Compound & Symmetry & Method & Remark & Result \\
\hline
ZnRh3Ag2 & P4/mmm, No. 123 & v2-sregTM & - & computed band gap 0.0 eV \\
InGa2P3 & Cmc21 & PBEsol & - & energy of formation -0.3 eV/atom \\
MoHfB4 & Immm, No. 71 & PBEsol & without LO-TO splitting & top optical phonon 872 cm-1 \\
ordered In0.125Ga0.5Al0.375P & R3m, No. 160 & PBEsol+D3 & - & computed band gap 1.0 eV \\